Computed values

Within HSE06 on r2SCAN geometries, a hydroxyl's H at interstitial H (charge +1) in a-InGaZnO4 cooled at a rate of 3 × 10¹² K/s (remark: such values missed their lab check, which had only other elements; a learned potential made the glass; some sites include a lasting rearrangement of the glass) is found to have a size of the quadrupole coupling C_Q of ²H (mean over 33 sites) of 0.233 MHz, a size of the quadrupole coupling C_Q of ²H (lowest of 33 sites) of 0.127 MHz, a size of the quadrupole coupling C_Q of ²H (highest of 33 sites) of 0.301 MHz, a scatter (1σ) of the size of the quadrupole coupling C_Q of ²H (over 33 sites) of 0.044 MHz, a size of the quadrupole coupling C_Q of ²H (mean over the 3 sites where its O is bonded to 2 In) of 0.248 MHz and a size of the quadrupole coupling C_Q of ²H (mean over the 5 sites where its O is bonded to 2 In and 1 Zn) of 0.272 MHz.
Within LAK on r2SCAN geometries, a hydroxyl's H at interstitial H (charge -1; with two electrons trapped on metals) in non-crystalline Ga-Zn oxide of metal composition Ga:Zn = 2:1 (remark: such values missed their lab check, which had only other elements; a learned potential made the glass; some sites may ionize in a larger cell; some sites aren't minima in HSE06; most sites include a lasting rearrangement of the glass) is found to have a size of the quadrupole coupling C_Q of ²H (mean over the 10 sites where its O is bonded to 1 Ga and 2 Zn) of 0.226 MHz.
Within LAK on r2SCAN geometries, an H on metal at an O vacancy holding two H (charge +2) in amorphous In-Ga oxide (In:Ga = 1:5) (remark: such values missed their lab check, which had only other elements; a learned potential made the glass; some sites include a lasting rearrangement of the glass) is found to have a size of the quadrupole coupling C_Q of ²H (mean over 9 sites) of 0.071 MHz, a size of the quadrupole coupling C_Q of ²H (lowest of 9 sites) of 0.042 MHz, a size of the quadrupole coupling C_Q of ²H (highest of 9 sites) of 0.086 MHz and a scatter (1σ) of the size of the quadrupole coupling C_Q of ²H (over 9 sites) of 0.014 MHz.